Simulation summary

At the r2SCAN ΔSCF on HSE06 geometries level, a Si atom (bonded to 1 F at 1.59 Å, 2 O at 1.62 to 1.63 Å and 1 Si at 2.28 Å; bonded to the added F; 0.4 Å into the amorphous SiO2 from the interface) at a regular Si-Si bond with added 2 F (charge 0; 0.6 Å into the Si from the interface) in a stack of structural model 3 of SiO$_{2}$ on (001)-oriented Si (remark: atoms' shifts narrowly missed their lab check; one small model of the interface; atoms move off their sites; the frozen core made Si's shifts 12% too large in test molecules; includes this model's interface dipole) shows a Si 2p XPS chemical shift from the mean binding energy inside the defect-free silicon of 2.97 eV.